First-principles data

r2SCAN+rVV10 gives the reaction Al(OH)* + F* + H2O(g) → Al(OH)2* + HF(g) at a top Al atom (originally bonded to 6 F) on six-coordinate site of α-AlF3(01-12) (A = 1.92 nm² per surface cell) (remark: not checked against measurements) a ligand uptake energy (negative = exothermic) of 0.14 eV.